First-principles data

[r2SCAN] CoPTe in Pca21, no. 29: E above hull = 113 meV atom⁻¹, cohesive energy Ec = 3.69 eV per atom, mass per unit volume = 7.21 g/cm^3, ΔEf with SOC = -0.224 eV per atom
[r2SCAN] Ba2AgSn in Fm-3m, no. 225: modulus of elasticity in shear = 9.7 GPa, elastic modulus = 26.1 GPa, Poisson coefficient = 0.35, mass per unit volume = 5.71 g/cm^3, bulk modulus under hydrostatic loading = 28.3 GPa, universal anisotropy factor AU = 4.6
[r2SCAN] PtP2 in Pnnm, no. 58: electron effective mass along the b axis = 0.28 m_e, me*[001] = 0.31 m_e, effective mass of electrons along the crystallographic a axis = 0.33 m_e
[r2SCAN] Co3Ru in P63/mmc, no. 194: m(Co) = 1.94 μB, m(Ru) = 1.07 μB
[r2SCAN+U] CdPuF6 in R-3m: E_VBM − E_VBM(opposite spin) = 1.49 eV, conduction band edge splitting ΔEc between spin channels = 1.01 eV
[r2SCAN+U+rVV10] BaCrSn2F8 in P-1, no. 2: electron effective mass = 0.86 m_e
[r2SCAN] CaFe2In9 in P6/mmm, no. 191: D(EF) = 0.34 per eV per atom
[r2SCAN+rVV10] Ag2PdAuBr6 in P1, no. 1: splitting between the top valence band and the next same-spin band = 0.31 eV
[r2SCAN+rVV10 shifted to the HSE06 gap] CaMgCl4 in P2/m, no. 10: n (λ = 589 nm, E nearly ⊥ bc) = 1.68, b-axis refractive index at 589 nm = 1.72, n (λ = 589 nm, E at 4° to c) = 1.73
[r2SCAN] CeZnSbO in P4/nmm, no. 129: D(EF) with spin-orbit interaction = 0.04 per eV per atom
[r2SCAN+rVV10] LaSnSb2 in C2221, no. 20 (remark: elastically unstable): elastic tensor component C11 = 85.7 GPa, elastic tensor component C12 = 43.5 GPa, elastic tensor component C13 = 44.1 GPa, elastic tensor component C22 = 68.4 GPa, elastic tensor component C23 = 46.2 GPa, elastic tensor component C33 = 75.8 GPa
[r2SCAN] Y3Pt2Ga7 in Cmmm, no. 65: L* = 81, CIELAB a* = -1, b* value = 6, C* value in CIELAB color space = 6
[r2SCAN+U] TlSrUCl6 in P-31c, no. 163: electron effective mass = 4.40 m_e
[r2SCAN] CaMg2Zn10 in Fmmm: ⟨V_Bader⟩(Ca) = 14.2 Å³, ⟨V_Bader⟩(Mg) = 6.3 Å³, ⟨V_Bader⟩(Zn) = 19.0 Å³
[r2SCAN+rVV10] Cs2LiPaSe4 in P2/m, no. 10: electron effective mass along the b axis = 3.2 m_e, electron effective mass along [101] = 20 m_e
[r2SCAN+rVV10] TlCuTiTe3 in P21/m, no. 11: ⟨V_Bader⟩(Tl) = 30.2 Å³, ⟨V_Bader⟩(Cu) = 14.7 Å³, ⟨V_Bader⟩(Ti) = 11.0 Å³, ⟨V_Bader⟩(Te) = 35.4 Å³